[ωB97M(2)//PBE0-D3(BJ)] gas-phase reaction SeH(OiPr) → Se + iPrOH (remark: not checked against measurements): reaction enthalpy at 298 K = 100.1 kJ mol⁻¹
[CCSD(T)//PBE0-D3(BJ)] gas-phase reaction Ru(chd)(CO)3 → Ru(CO)3 + chd, chd: 1,3-cyclohexadiene (remark: not checked against measurements): reaction enthalpy at 298 K = 283.1 kJ mol⁻¹
[PW6B95-D3(BJ)//ωB97X-D3(BJ)] gas-phase ligand-exchange reaction TiBr4 + AlCl3 → TiBr3Cl + AlBrCl2 (remark: not checked against measurements): enthalpy of reaction at 298 K = 2.7 kJ mol⁻¹
[rev-vdW-DF2//PBE0-D3(BJ)] the gas-phase reaction Cu(iPr-amd) → CuH + CH3CH(CH3)NC(CH3)NC(CH3)CH3, iPr-amd: N,N'-diisopropylacetamidinate (remark: not checked against measurements): reaction enthalpy at 298 K = 106.3 kJ mol⁻¹
[rev-vdW-DF2//PBE0-D3(BJ)] gas-phase reaction MoH2Cp2 → MoCp2 + H2 (remark: not checked against measurements): reaction enthalpy at 298 K = 136.0 kJ mol⁻¹
[r2SCAN-D4//ωB97X-D3(BJ)] the gas-phase reaction HCl + Si(O)(OSiH3)2 → SiCl(OH)(OSiH3)2, second reactant: a molecular model of a silanone, which is an Si=O; surface modeled: silica (remark: not checked against measurements): enthalpy of reaction at 298 K = -283.4 kJ mol⁻¹
[CCSD(T)//PBE0-D3(BJ)] gas-phase reaction Ti(OMe)3(OiPr) → TiH(OMe)3 + Me2CO (remark: not checked against measurements): reaction enthalpy at 298 K = 203.1 kJ mol⁻¹
[ωB97M-V//ωB97X-D3(BJ)] gas-phase reaction Hf(CH3O)(MeCp)2(CH3) + Si(NH2)4 → Hf(MeCp)2(CH3)(NH2) + Si(NH2)3(OCH3), second reactant: a molecular model of an amino group; surface modeled: silicon nitride (remark: not checked against measurements): enthalpy of reaction at 298 K = 17.1 kJ mol⁻¹, free enthalpy of reaction ΔrG at 100 °C and 1 bar = 7.9 kJ mol⁻¹, free enthalpy of reaction ΔrG at 200 °C and 1 bar = 5.3 kJ mol⁻¹, free enthalpy of reaction ΔrG at 300 °C and 1 bar = 2.7 kJ mol⁻¹, free enthalpy of reaction ΔrG at 400 °C and 1 bar = 0.0 kJ mol⁻¹
[ωB97M-V//ωB97X-D3(BJ)] the gas-phase ligand exchange PtCl2(CO)2 + AlI3 → PtClI(CO)2 + AlClI2 (remark: not checked against measurements): enthalpy of reaction at 298 K = -49.0 kJ mol⁻¹, free enthalpy of reaction ΔrG at 100 °C and 1 bar = -54.9 kJ mol⁻¹, free enthalpy of reaction ΔrG at 200 °C and 1 bar = -56.5 kJ mol⁻¹, free enthalpy of reaction ΔrG at 300 °C and 1 bar = -58.1 kJ mol⁻¹, free enthalpy of reaction ΔrG at 400 °C and 1 bar = -59.8 kJ mol⁻¹
[ωB97M-V//PBE0-D3(BJ)] the gas-phase reaction Ti(CH3CH(CH3)O)4 → Ti(CH3CH(CH3)O)3(CH3CHO) + CH3 (remark: not checked against measurements): reaction enthalpy at 298 K = 354.2 kJ mol⁻¹
[r2SCAN-D4//PBE0-D3(BJ)] gas-phase reaction CH3C(CH3)NH → CH3CNH + CH3: reaction enthalpy at 298 K = 339.0 kJ mol⁻¹
[PBE0-D3(BJ)] gas-phase reaction Sn(nBu)Cl3 → SnHCl3 + C4H8, C4H8: 1-butene (remark: not checked against measurements): reaction enthalpy at 298 K = 139.5 kJ mol⁻¹, reaction entropy change at 298 K, 1 bar = 163 J/(mol K)
[ωB97M(2)//PBE0-D3(BJ)] gas-phase reaction Ru(iPr-amd)3 + H2O → Ru(OH)(iPr-amd)2 + HiPr-amd, iPr-amd: N,N'-diisopropylacetamidinato (remark: not checked against measurements): reaction enthalpy at 298 K = 108.6 kJ mol⁻¹
[PBE0-D3(BJ)] gas-phase reaction In(OEt)3 + H2O → In(OH)(OEt)2 + EtOH (remark: not checked against measurements): reaction enthalpy at 298 K = 1.6 kJ mol⁻¹, reaction entropy change at 298 K, 1 bar = 26 J/(mol K)
[CCSD(T)//PBE0-D3(BJ)] gas-phase reaction B(OiPr)3 → BH(OiPr)2 + Me2CO (remark: not checked against measurements): reaction enthalpy at 298 K = 176.4 kJ mol⁻¹
[ωB97M(2)//PBE0-D3(BJ)] gas-phase reaction SiI2(CH3)2 → SiI(CH3)2 + I: reaction enthalpy at 298 K = 322.6 kJ mol⁻¹